Simulation summary

AgCd2GaS4 [Pmn21], Ge substituting for S (site 1 of 3), 1 in 16
functional: RS-DDH
calculated gap between filled and empty levels: 1.270 eV

C1 Cr1 Hf1 N1 [Cm, monoclinic], neutral C vacancy defect, 32-atom cell
functional: mBEEF
calculated gap between filled and empty levels: 0.000 eV